{"compound": "second intermediate in the aqueous cleavage of the Si-N bond of Si(OH)3-NHSiH3 (a cluster model of silicon nitride) by H2O2 (keeping its O-O bond)", "system": "3 further explicit waters, etchant at 1 mol/L, associative path; at this point: adduct", "method": "B3LYP-D4/C-PCM", "Si-N distance (bond to the leaving group) [Å]": 1.986}
{"compound": "amorphous Ga-Zn oxide (Ga:Zn = 1:5)", "system": "Zn atom (bonded to 4 O; 3.82 Å from the defect) at interstitial H (charge -1; as a hydroxyl; nearest metals Zn at 2.5 Å, Zn at 2.6 Å, Zn at 2.7 Å, Zn at 3.0 Å and Zn at 3.0 Å)", "method": "HSE06 on r²SCAN geometries", "remark": "such values missed their lab check; a learned potential made the glass; it may ionize in a larger cell; metals trap two of the electrons, and in HSE06 such forms are almost never as stable as charge +1", "quadrupole coupling C_Q of ⁶⁷Zn [MHz]": 29.9}
{"compound": "w-Al₀.₆₇Sc₀.₃₃N:Ga with Ga at 8.33% of cation sites", "system": "(0001) film, biaxial strain ε = +3%, one Al₂₈Sc₁₆Ga₄N₄₈ quasirandom cell, lowest-lying unconstrained +P to −P path found, 48 f.u.", "method": "DFT-LDA", "remark": "not checked against measurements", "switching barrier [meV per formula unit]": 37.3}
{"compound": "H₂ on clean Si₀.₅Ge₀.₅(100), p(2×2) reconstruction with asymmetric (buckled) dimers", "system": "undissociated, 0.82 molecules/nm²", "method": "HSE06-D3//r²SCAN+rVV10", "remark": "the same calculation in r2SCAN+rVV10 missed its lab check; one random arrangement of the alloy", "adsorption energy (negative if bound) [eV]": -0.10}
{"compound": "dried amorphous SiO₂ with 1.4 × 10¹⁴ free OH/cm² and strained, exposed surface Si", "system": "reaction B2H6 → B2H5* + H* (in which further bonds part too, opening one of the surface's Si-O bonds), 1.45 nm² supercell, gas pressure 10 Pa", "method": "transition-state theory on optB88-vdW//r²SCAN+rVV10", "remark": "r2SCAN+rVV10 missed its lab check on sticking probabilities; one patch of a glass that a learned potential made; other bonds change too; the product can fall back, so it assumes a further step that takes 1 s; the slab has a lower form", "log10 of the net rate per site in s⁻¹, ignoring competing reactions (150 °C)": -1.0, "log10 of the net rate per site in s⁻¹, ignoring competing reactions (250 °C)": -0.6, "log10 of the net rate per site in s⁻¹, ignoring competing reactions (350 °C)": -0.4, "log10 of the net rate per site in s⁻¹, ignoring competing reactions (450 °C)": -1.6}
{"compound": "single Au atom adsorbed on a suspended 2H-WS₂ monolayer", "method": "hybrid DFT (HSE06)", "remark": "a charge is only barely stable", "most stable charge with Fermi level in mid gap [e]": 0.00, "highest stable charge [e]": 1, "lowest stable charge [e]": -1}
{"compound": "clean Ru(0001)", "system": "O atom (in CO; bonded to C) of reacted COS (split into CO (on Ru) and S (on Ru)), adsorbate coverage of 0.99 per nm²", "method": "r²SCAN on r²SCAN+rVV10 geometries", "remark": "other products may be lower", "Bader charge of O (ground state) [e]": -1.14, "Bader charge of O (with the core hole, counting its charge) [e]": -0.72, "adsorbate's gain of Bader electrons with the core hole (which overstates the charge transfer)": 0.94}
{"compound": "hydroxylated m-HfO₂(1̄11) with terminal and bridging OH coverages of 2.3 and 2.3 nm⁻²", "system": "Cl atom (bonded to Ta; Cl-Ta 2.32 Å; one of 2 alike) of intact adsorbed TaCl5, adsorbate coverage of 0.76 per nm²", "method": "HSE06 ΔSCF on r²SCAN+rVV10 geometries", "remark": "its lab check passed, but had no case like this; a bond of the surface opens", "core-level Cl 2p3/2 binding energy (from the vacuum level of the adsorbate-free surface, calibrated to one measured line) [eV]": 204.12}